rhombohedral neodymium aluminate
functional: the Bethe-Salpeter equation (on r²SCAN's bands)
BSE binding energy of the lowest singlet exciton: 0.378 eV
E(first non-dark singlet) − E(S$_{1}$): 378 meV
energy of the lowest singlet exciton relative to the lowest triplet: 27.8 meV

trifluorosulfonium tetrafluoroborate (Cmc2$_{1}$, orthorhombic)
functional: HSE
calculated band gap: 7.73 eV

Ba1 La1 S4 Sc2 Se2 Tl1 (Cc, monoclinic)
functional: r²SCAN
shear elastic modulus: 26 GPa
E: 65 GPa

As1 Hg1 P1 (C222$_{1}$, orthorhombic), temperature: 600, bands: hse06, carriers: holes, doping: 19
functional: phonons at Γ and the response to a field (r²SCAN+rVV10)
static dielectric constant ε$_{s}$ (AMSET input): 18.0
effective polar phonon energy: 10 meV

Ca1 O2 Ti1 (P6$_{3}$/mmc, hexagonal), temperature: 300
functional: HSE
κ$_{L}$ along the highest-κ$_{L}$ direction (BTE, HSE06, 300 K): 25.37 W m⁻¹ K⁻¹
direction-averaged LTC in the isotopically pure limit at room temperature (phonon BTE at the HSE06 level): 26.03 W m⁻¹ K⁻¹
fraction of the scattering of heat-carrying phonons arising from four-phonon (4ph) processes in an HSE06 Boltzmann transport calculation at room temperature: 2.9 %
phonon mean-free-path at a normalised accumulated thermal conductivity of 0.5 at room temperature (Peierls–Boltzmann equation, HSE06): 31.0 nm
lattice contribution to the a-axis thermal conductivity at room temperature (HSE06 + BTE): 24.48 W m⁻¹ K⁻¹
lattice contribution to the thermal conductivity along b at room temperature (Boltzmann transport, HSE06 hybrid functional): 24.48 W m⁻¹ K⁻¹

NaCuO (Cmme)
functional: r²SCAN
formation energy from the elements: -1.04 eV/atom

Al1 Os2 Ti1 (Fm$\bar{3}$m, cubic)
functional: GGA-PBEsol
shear elastic modulus: 117 GPa
E: 305 GPa

rhodium vanadate (Imma, orthorhombic)
functional: r²SCAN+U
formation energy from the elements: -1.75 eV/atom

Cd2 S1 Se7 Si3 (Cm, monoclinic)
functional: ensemble Monte Carlo (on r²SCAN's valleys corrected by HSE06)
(v$_{peak}$ − v$_{d}$(2E_peak))/v$_{peak}$ for electrons: 15 %
peak electron drift velocity: 0.72 10⁷ cm/s
field strength at which the electron drift velocity rises to 90% of its maximum: 130 kV/cm
electron mobility parallel to the electric field (Monte Carlo): 81 cm²/(V s)
average carrier energy for electrons under a 100 kV/cm applied field: 0.071 eV
average electron transit velocity for the first 50 nm traveled in a 100 kV/cm field: 0.56 10⁷ cm/s

Mg2Zn5Al2O14H14Br4Cl2F4 (P-1)
functional: HSE
calculated smallest valence-to-conduction band separation at the same k-point: 3.11 eV
calculated band-gap energy (incl. SOC): 2.94 eV

Ca3 N4 Ta2 (P$\bar{3}$m1, trigonal)
functional: r²SCAN, for the best-conducting or the mean polarisation
remark: above a zero of ε1 at 2.54 eV that is too damped to count
lowest plasmon energy (best-conducting or mean polarization): 13.74 eV

Mg1 Nb6 O16 (P1, triclinic), temperature: 300
functional: Boltzmann equation in r²SCAN
isotropic average of the lattice thermal conductivity tensor at room temperature (Boltzmann transport, r2SCAN meta-GGA): 3.26 W m⁻¹ K⁻¹
minimum over directions of the lattice thermal conductivity κ$_{l}$ at room temperature from r2SCAN Boltzmann transport: 1.99 W m⁻¹ K⁻¹
ratio of κ$_{L}$ in the most conductive direction to that in the least conductive at room temperature (Boltzmann transport, r²SCAN): 2.65
mean ratio of phonon line width to phonon frequency at room temperature (DFT-BTE, r2SCAN): 4.17 %
coherence fraction κ$_{C}$/(κ$_{P}$ + κ$_{C}$) at room temperature from r2SCAN BTE calculations: 32.85 %

Cu1 Sc1 Te2 Zr5 (Amm2, orthorhombic), element: Te
functional: r²SCAN+rVV10, harmonic
RMS displacement of Te along one axis at 298 K (r2SCAN+rVV10): 0.069 angstrom

stannite-type silver zinc tin sulfide
functional: HSE06 with spin-orbit coupling where it matters, at 300 K
conduction-band DOS effective mass from HSE06: 0.19 mₑ

Cs1 O4 Pu1 (P2$_{1}$/c, monoclinic), temperature: 300
functional: Boltzmann equation in PET-OMat, on a structure that the potential relaxed and DFT didn't
remark: without scattering by spins
Tr(κ$_{L}$)/3 at room temperature (BTE, ML interatomic potential): 1.08 W m⁻¹ K⁻¹
maximum directional lattice thermal conductivity κ$_{lat}$ at room temperature (BTE with MLIP force constants): 1.50 W m⁻¹ K⁻¹
smallest eigenvalue of κ$_{lat}$ (ML potential, phonon BTE, T = 300 K): 0.34 W m⁻¹ K⁻¹
max-to-min anisotropy ratio of the phonon thermal conductivity at room temperature from BTE calculations with a machine-learned force field: 4.42
isotopically pure mean κ$_{L}$ at room temperature (MLIP, BTE): 1.08 W m⁻¹ K⁻¹
lattice thermal conductivity along the a axis at room temperature from the Boltzmann transport equation with a machine learning interatomic potential: 0.34 W m⁻¹ K⁻¹

Ag2 Ba2 K1 Li1 Te6 (Pmmn, orthorhombic)
functional: r²SCAN+rVV10
transparency bandwidth above the lowest plasmon energy: 0.39 eV
energy width of the hyperbolic regime: 1.75 eV
chroma in the L*a*b* color space: 37
perceptual lightness L*: 50
redness (a*): 37
b* (yellowness/blueness): -1

Mg4VO5 (R-3m), temperature: 300
functional: HSE
fraction of the scattering of heat-carrying phonons arising from four-phonon (4ph) processes in an HSE06 Boltzmann transport calculation at room temperature: 10.5 %
phonon mean-free-path at a normalised accumulated thermal conductivity of 0.5 at room temperature (Peierls–Boltzmann equation, HSE06): 20.1 nm
increase in lattice thermal conductivity on isotopic purification at room temperature (HSE06): 8.6 %

Sc4TiP5 (P63/mmc)
functional: r²SCAN
formation energy from the elements: -1.57 eV/atom

K4Ga4Sn12Ge7 (P-43n), temperature: 300
functional: Boltzmann equation in r²SCAN
isotropic average of the lattice thermal conductivity tensor at room temperature (Boltzmann transport, r2SCAN meta-GGA): 1.14 W m⁻¹ K⁻¹
minimum over directions of the lattice thermal conductivity κ$_{l}$ at room temperature from r2SCAN Boltzmann transport: 1.14 W m⁻¹ K⁻¹
ratio of κ$_{L}$ in the most conductive direction to that in the least conductive at room temperature (Boltzmann transport, r²SCAN): 1.00
average frequency-normalised phonon broadening at room temperature at the r2SCAN level: 4.4 %
coherence fraction κ$_{C}$/(κ$_{P}$ + κ$_{C}$) at room temperature from r2SCAN BTE calculations: 21.05 %

As4 Br1 Pr1 Sr2 Y2 (R$\bar{3}$m, rhombohedral), temperature: 300, mass of: Sr, mass: 40.0
functional: Boltzmann equation in r²SCAN+rVV10, with Sr's mass set to 40
wave-like tunneling fraction of the lattice thermal conductivity at room temperature from the Boltzmann transport equation in r2SCAN with the mass of one element altered: 2.99 %
r2SCAN BTE 4ph share of heat-carrying phonon scattering at room temperature with mass substitution on one element: 12.9 %
phonon mean free path at 50% cumulative lattice thermal conductivity at room temperature (BTE, r2SCAN, one element's mass changed): 20.6 nm
BTE-calculated LTC along the a axis at room temperature using r2SCAN with one element assigned a different mass: 5.34 W m⁻¹ K⁻¹
r2SCAN lattice thermal conductivity κ$_{lat}$ in the b direction at room temperature from the Boltzmann transport equation with one element's mass altered: 5.34 W m⁻¹ K⁻¹
c-axis lattice thermal conductivity at room temperature from the Boltzmann transport equation in r2SCAN with the atomic mass of one element altered: 2.18 W m⁻¹ K⁻¹

In2 S4 Zr1 (Imma, orthorhombic)
functional: r²SCAN
formation energy from the elements: -1.03 eV/atom

SrCaAl2Nb2O10 (Pc)
functional: HSE
calculated band-gap energy (incl. SOC): 4.87 eV

Cs2 Cu1 O2 (Immm, orthorhombic)
functional: r²SCAN+U
ρ: 4.58 g cm⁻³
decomposition energy (negative if stable): 56 meV atom⁻¹

yttrium dodecaboride (Fm$\bar{3}$m, cubic), (311) slab
functional: r²SCAN
surface energy per unit area: 3.02 J m⁻²